Calculated properties

formula  symmetry  system  method  remark  common logarithm of the equilibrium N-to-host atom ratio in solid solution at 100 °C  common logarithm of the equilibrium N-to-host atom ratio in solid solution at 400 °C  common logarithm of the equilibrium N-to-host atom ratio in solid solution at 800 °C
Ta2C  #164  interstitial nitrogen atom, under 1 bar each of NH3 and H2, if no compound forms  RPBE on rescaled r²SCAN geometries  not checked against measurements; beyond the dilute limit, so only a formal value  2.7  1.8  1.6
V2AlC  #194  interstitial nitrogen atom, under 1 bar of N2, if no compound forms  RPBE on rescaled r²SCAN geometries  not checked against measurements  -2.2  -3.5  -4.1
Ti2AlC  #194  interstitial nitrogen atom, under 1 bar of N2, if no compound forms  r²SCAN+rVV10 on rescaled r²SCAN geometries  not checked against measurements; beyond the dilute limit, so only a formal value  16.4  6.8  2.5